a learned potential, Reuss's bound at 300 K, on a structure that the potential relaxed and DFT didn't predicts that IrNi$_{11}$ (P4/mmm, #123) has a Reuss-averaged bulk modulus B$_R$ at 300 K (ML potential) of 195.9 GPa. a learned potential, Reuss's bound at 300 K, on a structure that the potential relaxed and DFT didn't gives Os$_8$NbTa (C2, #5) a Reuss-averaged bulk modulus B$_R$ at 300 K (ML potential) of 347.5 GPa. a learned potential, Reuss's bound at 300 K, on a structure that the potential relaxed and DFT didn't predicts that CsK2As (Fm-3m) has a Reuss-averaged bulk modulus B$_R$ at 300 K (ML potential) of 12.2 GPa. a learned potential, Reuss's bound at 300 K, on a structure that the potential relaxed and DFT didn't predicts that OsRe$_4$WC$_3$ (P6$_3$mc, #186) has a Reuss-averaged bulk modulus B$_R$ at 300 K (ML potential) of 396.0 GPa. a learned potential, Reuss's bound at 300 K, on a structure that the potential relaxed and DFT didn't gives bismuthyl fluoride (P4/nmm, #129) a Reuss-averaged bulk modulus B$_R$ at 300 K (ML potential) of 118.4 GPa. a learned potential, Reuss's bound at 300 K, on a structure that the potential relaxed and DFT didn't predicts that VMg$_3$O$_4$ (Pm-3m, #221) has a Reuss-averaged bulk modulus B$_R$ at 300 K (ML potential) of 167.3 GPa.